First-principles data

tetragonal K5Zr8W44Bi8 [P4/mmm, no. 123] by r²SCAN+rVV10 -> mean atomic volume 22.9 Å3/atom
D019 Ti3Ga by r²SCAN -> formation energy -0.35 eV per atom